| Compound | Space group | Method | Maximum atom-resolved spin moment [μ_B] |
|---|---|---|---|
| ZnVF5 | C2/c | PBE+U | 1.900 |